Calculated properties

Calculations on MgGa2SiN4 (#121) (under 9 GPa pressure) with GW (G0W0 from r2SCAN) yield a calculated direct band gap of 5.125 eV.
Calculations on MgGa2Te4 (#111) with r2SCAN (remark: without LO-TO splitting) yield an ω_max(Γ) of 268 cm⁻¹.
Calculations on Sr6ZrO8 (#225) with DD-RSH-CAM yield a calculated bandgap energy of 6.71 eV.
Calculations on BaAuAs2 (Cmcm) with LDA yield a calculated bandgap energy of 0.00 eV.
With rev-vdW-DF2, we obtain for Ca2RuIrGaSi (#25) a formation energy from the elements of -0.58 eV/atom.
Calculations on lithium zinc iodide (#65) with PBEsol yield a conduction-band effective mass of 0.41 m_e.
With r2SCAN, we obtain for Zr2Al3 (Fdd2) a λ of 0.319 and an electron mean free path at 300 K of 6.048 nm.
With LDA, we obtain for IrPTe (#198) an elastic tensor component C44 of 93.69 GPa, a ν_VRH of 0.245, a longitudinal sound velocity v_l (polycrystalline) of 5.538 km s⁻¹, a transverse sound velocity v_t of the polycrystalline aggregate of 3.218 km s⁻¹ and a Debye temperature derived from elastic moduli of 406.9 K.
Calculations on Ta2CB (P-3m1) with SevenNet-l3i5 (machine-learned potential) yield a formation energy from the elements of -0.24 eV/atom.
Calculations on lanthanum lutetium oxide (#62) (+1% uniaxial strain parallel to [100]) with PBEsol (remark: without LO-TO splitting) yield an ω_max(Γ) of 618 cm⁻¹.
Calculations on SrCu2Ge (#166) with MACE-MPA-0 (machine-learned potential) (remark: without LO-TO splitting) yield an ω_max(Γ) of 199 cm⁻¹.
Calculations on Ga5P2As2Sb (#160) (under 3 GPa pressure) with HSE06 yield a calculated direct band gap of 0.673 eV.